First-principles data

| crystal | system | functional | remark | result |
|---|---|---|---|---|
| reaction Ru(acac)3(g) + 2 Al(CH3)3(g) → RuAl(s) + Al(acac)(CH3)2(g) + 5/2 CHCCCH(g) + 4 CO(g) + 21/2 H2(g) | acac: acetylacetonate | r2SCAN+rVV10//rev-vdW-DF2 | this method missed its lab check, putting depositions too far uphill | ΔE_rxn (electronic) 17.31 eV; reaction free energy at 200 °C with each gas at 1 bar 5.28 eV; reaction free energy at 300 °C with each gas at 1 bar 3.28 eV; reaction free energy at 400 °C with each gas at 1 bar 1.26 eV |
| a single Rh adatom on Si(111), with one Cl on each top Si atom | - | PBEsol | the same calculation in r2SCAN+rVV10 missed its lab check on metal adatoms; the adatom is metastable, as it's lower once it enters or rearranges the surface; it lies within the top layers, so is no ordinary adatom | adatom adsorption energy E_ads (gas-phase atom as zero, negative if bound) -5.911 eV |